Computed values

When the fcc Rh Σ7(321)[1̄11] symmetric tilt GB with F solute (1.23 at/nm² of solute) is calculated with RPBE (remark: the same calculation in r2SCAN missed its lab check), the segregation energy at the most stable site, relative to the most stable site in bulk Rh (negative = bound) is -1.29 eV.